Crystal & Symmetry & Case & Theory & Result \\
\hline
hexagonal BAs & P6$_{3}$/mmc & +1% biaxial strain in the (0001) plane & r2SCAN+rVV10 & strain energy per atom 5.061 meV/atom; direction-averaged in-plane stress σ$_{ip}$ (positive for tension) 4.350 GPa \\
MnFe2Co4Ni5 & Pmm2 & +1.6% biaxial strain in the (001) plane, other dimensions held & MEAM (force field) & strain energy per atom 7.276 meV/atom; direction-averaged in-plane stress σ$_{ip}$ (positive for tension) 6.241 GPa \\
Pb4SSeTe2 & R3m & +2% biaxial strain in the (0001) plane & DFT-LDA & strain energy per atom 5.085 meV/atom; direction-averaged in-plane stress σ$_{ip}$ (positive for tension) 1.407 GPa \\
wurtzite HgTe & P63mc & +1.2% biaxial strain in the (11-20) plane & SevenNet-l3i5 (machine-learned potential) & strain energy per atom 1.713 meV/atom; direction-averaged in-plane stress σ$_{ip}$ (positive for tension) 0.624 GPa \\
trigonal Ga$_{6}$N$_{3}$P$_{2}$As & P3m1 & -2.4% biaxial strain in the (0001) plane & PET-OMat-S (machine-learned potential) & strain energy per atom 11.37 meV/atom; direction-averaged in-plane stress σ$_{ip}$ (positive for tension) -4.778 GPa \\
WTi2VO8 & C2/m & +1% biaxial strain in the (010) plane, other dimensions held & PET-OMat-S (machine-learned potential) & strain energy per atom 2.880 meV/atom; direction-averaged in-plane stress σ$_{ip}$ (positive for tension) 4.004 GPa \\
triclinic Hf$_{3}$ZrTi$_{2}$N$_{6}$ & P$\bar{1}$ & -1.6% biaxial strain in the (001) plane & PET-OMat-S (machine-learned potential) & strain energy per atom 7.805 meV/atom; direction-averaged in-plane stress σ$_{ip}$ (positive for tension) -7.153 GPa \\
SiO2 & P6222 & -0.75% uniaxial strain along [1-100] & PET-OMat-S (machine-learned potential) & strain energy per atom 0.301 meV/atom; longitudinal stress in uniaxial tension (+) or compression (−) -0.922 GPa \\
zincblende ZnSe & F$\bar{4}$3m & +1% biaxial strain in the (111) plane & WC & strain energy per atom 1.177 meV/atom \\
orthorhombic ordered Sn$_{0.5}$Si$_{0.25}$Ge$_{0.25}$O$_{2}$ & Pmmm & +1% biaxial strain in the (001) plane & DFT (PBEsol) & strain energy per atom 3.503 meV/atom; direction-averaged in-plane stress σ$_{ip}$ (positive for tension) 5.662 GPa \\
orthorhombic Ba$_{2}$Ta$_{2}$O$_{7}$ & Imma & +1.5% biaxial strain in the (010) plane & r2SCAN meta-GGA & strain energy per atom 4.903 meV/atom; direction-averaged in-plane stress σ$_{ip}$ (positive for tension) 3.654 GPa \\
Cd2SnGeO6 & R3 & +2.4% biaxial strain in the (0001) plane & MACE-MPA-0 (machine-learned potential) & strain energy per atom 13.70 meV/atom; direction-averaged in-plane stress σ$_{ip}$ (positive for tension) 7.044 GPa \\